Calculated properties

With r2SCAN meta-GGA, we obtain for cleavage along the (001) plane of TaP in I4$_1$md (NbAs-type, cleaved between atomic layers 1.90 Å apart to give Ta- and P-terminated surfaces) (remark: r2SCAN probably overstates the clean faces' magnetism) a cleavage stress σ at an opening of 1.4 Å (unrelaxed) of 19.3 GPa, a cleavage stress σ at an opening of 1.9 Å (unrelaxed) of 8.83 GPa, a cleavage stress σ at an opening of 2.6 Å (unrelaxed) of 2.98 GPa and a cleavage stress σ at an opening of 3.6 Å (unrelaxed) of 0.70 GPa. Calculations on decohesion at a (111) layer of interstitial iron atoms in Si in Fd$\bar{3}$m (Fe coverage 1.95 atoms nm⁻² or 1 per 4 primitive 1×1 cells, no net cell charge, cleavage through a 2.36 Å interlayer gap) with r2SCAN meta-GGA yield a cleavage stress σ at an opening of 2.2 Å (unrelaxed) of 3.10 GPa. With r2SCAN meta-GGA, we obtain for cleavage along the (0001) plane of Sb in R$\bar{3}$m (structure type A7, atomic plane spacing at the cut: 2.37 Å) a cleavage stress σ at an opening of 0.15 Å (unrelaxed) of 0.92 GPa, a cleavage stress σ at an opening of 0.3 Å (unrelaxed) of 1.34 GPa, a cleavage stress σ at an opening of 0.45 Å (unrelaxed) of 1.52 GPa, a cleavage stress σ at an opening of 0.6 Å (unrelaxed) of 1.53 GPa, a cleavage stress σ at an opening of 0.73 Å (unrelaxed) of 1.50 GPa and a cleavage stress σ at an opening of 0.8 Å (unrelaxed) of 1.52 GPa. With GGA-PBEsol, we obtain for cleavage along a (0001) plane doped with Ta at Co sites in Co in P6$_3$/mmc (Ta coverage 4.78 atoms nm⁻² or 1 per 4 primitive 1×1 cells, no net cell charge, cleavage through a 1.98 Å interlayer gap) a cleavage stress σ at an opening of 2.2 Å (unrelaxed) of 6.50 GPa. Calculations on cleavage on the (100) plane of VAl3 in I4/mmm (D022 structure, cut between atomic planes 1.87 Å apart, with V and Al outermost on both sides) with r2SCAN meta-GGA (remark: r2SCAN probably overstates the clean faces' magnetism) yield a cleavage stress σ at an opening of 0.15 Å (unrelaxed) of 14.2 GPa, a cleavage stress σ at an opening of 0.3 Å (unrelaxed) of 23.6 GPa, a cleavage stress σ at an opening of 0.45 Å (unrelaxed) of 29.0 GPa, a cleavage stress σ at an opening of 0.49 Å (unrelaxed) of 29.0 GPa, a cleavage stress σ at an opening of 0.6 Å (unrelaxed) of 28.0 GPa and a cleavage stress σ at an opening of 0.8 Å (unrelaxed) of 23.6 GPa. Calculations on cleavage on the (101) plane of SnO2 in P42/mnm (rutile-type structure, cut between atomic planes 1.03 Å apart, with O outermost on both sides) with r2SCAN meta-GGA yield a cleavage stress σ at an opening of 0.15 Å (unrelaxed) of 23.9 GPa, a cleavage stress σ at an opening of 0.3 Å (unrelaxed) of 33.7 GPa, a cleavage stress σ at an opening of 0.45 Å (unrelaxed) of 35.6 GPa, a cleavage stress σ at an opening of 0.6 Å (unrelaxed) of 33.3 GPa, a cleavage stress σ at an opening of 0.8 Å (unrelaxed) of 27.8 GPa and a cleavage stress σ at an opening of 1.05 Å (unrelaxed) of 20.3 GPa. With r2SCAN+rVV10, we obtain for cleavage along the (001) plane of SnO in P4/nmm (litharge-type, fracture between atomic planes spaced 2.48 Å, with Sn as the top layer of both halves) a cleavage stress σ at an opening of 0.15 Å (unrelaxed) of 1.04 GPa, a cleavage stress σ at an opening of 0.3 Å (unrelaxed) of 1.68 GPa, a cleavage stress σ at an opening of 0.45 Å (unrelaxed) of 1.99 GPa, a cleavage stress σ at an opening of 0.6 Å (unrelaxed) of 2.08 GPa, a cleavage stress σ at an opening of 0.8 Å (unrelaxed) of 2.13 GPa and a cleavage stress σ at an opening of 1.05 Å (unrelaxed) of 1.91 GPa. With r2SCAN meta-GGA, we obtain for cleavage along the (10$\bar{1}$4) plane of SiC in P6$_3$mc (Si/C-terminated surface pair of 4H, formed by parting adjacent atomic layers originally 0.16 Å apart) a cleavage stress σ at an opening of 1.05 Å (unrelaxed) of 54.7 GPa, a cleavage stress σ at an opening of 1.4 Å (unrelaxed) of 30.2 GPa, a cleavage stress σ at an opening of 1.9 Å (unrelaxed) of 13.1 GPa, a cleavage stress σ at an opening of 2.6 Å (unrelaxed) of 3.13 GPa and a cleavage stress σ at an opening of 3.6 Å (unrelaxed) of 0.45 GPa. Calculations on cleavage along the (0001) plane of AuSn in P6$_3$/mmc (NiAs-type, cleaved between atomic layers 1.40 Å apart to give Sn- and Au-terminated surfaces) with r2SCAN meta-GGA yield a cleavage stress σ at an opening of 1.4 Å (unrelaxed) of 7.25 GPa, a cleavage stress σ at an opening of 1.9 Å (unrelaxed) of 4.63 GPa, a cleavage stress σ at an opening of 2.6 Å (unrelaxed) of 2.20 GPa and a cleavage stress σ at an opening of 3.6 Å (unrelaxed) of 0.62 GPa. With r2SCAN+rVV10, we obtain for cleavage on the (0001) plane of MoTe2 in P63/mmc (2H polytype, cut between atomic planes 3.52 Å apart, with Te outermost on both sides) a cleavage stress σ at an opening of 0.15 Å (unrelaxed) of 0.74 GPa, a cleavage stress σ at an opening of 0.3 Å (unrelaxed) of 1.19 GPa, a cleavage stress σ at an opening of 0.45 Å (unrelaxed) of 1.46 GPa, a cleavage stress σ at an opening of 0.6 Å (unrelaxed) of 1.57 GPa, a cleavage stress σ at an opening of 0.74 Å (unrelaxed) of 1.60 GPa and a cleavage stress σ at an opening of 0.8 Å (unrelaxed) of 1.59 GPa. Calculations on cleavage along a (0001) plane doped with Zn at Ru sites in Ru in P6$_3$/mmc (Zn coverage 3.95 atoms nm⁻² or 1 per 4 primitive 1×1 cells, no net cell charge, cleavage through a 2.13 Å interlayer gap) with r2SCAN meta-GGA (remark: r2SCAN probably overstates the clean faces' magnetism) yield a cleavage stress σ at an opening of 2.2 Å (unrelaxed) of 6.71 GPa.